First-principles data

* one P atom on suspended 1H-MoS2 monolayer with a closest-spaced top–bottom pair of S vacancies: transition-state theory on r²SCAN+rVV10 (remark: not checked against measurements; bonds of the sheet break open; only between two bound sites, not for getting free; leaving the opening costs more; rough, by a factor of ten or more; no tunnelling) log10 of the rate of crossing the barrier through the sheet in s⁻¹ (from where it lands, 25 °C) -22.8, log10 of the prefactor for crossing the barrier through the sheet in s⁻¹ (from where it lands, 25 °C) 12.7, log10 of the rate of crossing the barrier through the sheet in s⁻¹ (from where it lands, 400 °C) -3.0, log10 of the prefactor for crossing the barrier through the sheet in s⁻¹ (from where it lands, 400 °C) 12.7